| formula | space group | system | theory | result |
|---|---|---|---|---|
| beta-Mn-type Mo3Al2C | - | substitutional iron on the molybdenum site, 1/12 substitution | r²SCAN | density of states within about 0.4 eV of the Fermi energy 0.574 states/eV per atom; degree of spin polarisation around EF -3.41 %; net spin magnetic moment per cell 3.304 Bohr magnetons; largest single-site spin moment (m_max) 2.690 Bohr magnetons |
| Ti2Ta2Ru3Cu | No. 160 | - | BEEF-vdW | density of states within about 0.4 eV of the Fermi energy 0.785 states/eV per atom |